NaSn3As4 (R-3m) | DFT-r2SCAN | total magnetic moment per atom: 0.00 μB/atom
La2ON (R-3m, No. 166) | r2SCAN+rVV10 | total magnetic moment per atom: 0.00 μB/atom
Na3VSe4 (I-43m, No. 217) | DFT-r2SCAN | total magnetic moment per atom: 0.00 μB/atom
Al2CF2 (I-4m2, No. 119) | r2SCAN+D4 | total magnetic moment per atom: 0.00 μB/atom
InZrS2 (R-3m) | DFT-PBE | total magnetic moment per atom: 0.00 μB/atom
BaPt2Ge2 (P4/nmm, No. 129) | r2SCAN+rVV10 | total magnetic moment per atom: 0.00 μB/atom
LaBe2Al (Cmmm, No. 65) | DFT-r2SCAN | total magnetic moment per atom: 0.00 μB/atom
Rh3Pt7H2 (R-3m, No. 166) | DFT-r2SCAN (remark: the magnetic order is undecided) | total magnetic moment per atom: 0.36 μB/atom
Ag2ScInF12 (P-1) | DFT-r2SCAN | total magnetic moment per atom: 0.00 μB/atom
TiTcSb (I4/mmm) | DFT-r2SCAN | total magnetic moment per atom: 0.00 μB/atom
fluorite-type EuCl2 | r2SCAN+rVV10 | total magnetic moment per atom: 2.33 μB/atom
Zn2ScGaO5 (R3m, No. 160) | DFT-HSE06 | total magnetic moment per atom: 0.00 μB/atom
Ba3SrTa2O9 (P-3m1, No. 164) | r2SCAN+rVV10 | total magnetic moment per atom: 0.00 μB/atom
Li8SrSi (R-3m) | DFT-r2SCAN | total magnetic moment per atom: 0.00 μB/atom
Y2Pd2In (Cmmm, No. 65) | DFT-r2SCAN | total magnetic moment per atom: 0.00 μB/atom
ReAl (Pm-3m, No. 221) | DFT-r2SCAN | total magnetic moment per atom: 0.00 μB/atom
Sr2O(CO3) (Amm2) | DFT-r2SCAN | total magnetic moment per atom: 0.00 μB/atom
NaLi4I5 (Cmc21) | r2SCAN+rVV10 | total magnetic moment per atom: 0.00 μB/atom
NaSb3F10 (P63) | DFT-r2SCAN | total magnetic moment per atom: 0.00 μB/atom
L12 MnNi3 | DFT-r2SCAN | total magnetic moment per atom: 1.39 μB/atom [measured: saturation moment per atom = 1.02 μB (Cu3Au type (L1_2))]
SrBeSiO4 (I-4, No. 82) | DFT-r2SCAN | total magnetic moment per atom: 0.00 μB/atom
Ba2IrGa (Amm2) | DFT-r2SCAN | total magnetic moment per atom: 0.00 μB/atom
BePH (P4/nmm, No. 129) | DFT-r2SCAN | total magnetic moment per atom: 0.00 μB/atom
Sb3AsO6 (R-3m, No. 166) | r2SCAN+rVV10 | total magnetic moment per atom: 0.00 μB/atom
ZrCl4 (I41/amd, No. 141) | r2SCAN+rVV10 | total magnetic moment per atom: 0.00 μB/atom
La2RhN3 (Immm, No. 71) | r2SCAN+rVV10 | total magnetic moment per atom: 0.00 μB/atom
CsMgBr3 (P63/mmc, No. 194) | DFT-r2SCAN | total magnetic moment per atom: 0.00 μB/atom
PaTc2Si2 (I4/mmm, No. 139) | DFT-r2SCAN (remark: the magnetic order is undecided) | total magnetic moment per atom: 0.09 μB/atom
CuMgBO3 (P21/m) | r2SCAN+rVV10 | total magnetic moment per atom: 0.00 μB/atom
Li5Pt2 (Cmmm, No. 65) | r2SCAN+rVV10 | total magnetic moment per atom: 0.00 μB/atom
La3Th (I4/mmm, No. 139) | DFT-PBEsol | total magnetic moment per atom: 0.00 μB/atom
LuAlC (Cmcm, No. 63) | DFT-r2SCAN | total magnetic moment per atom: 0.00 μB/atom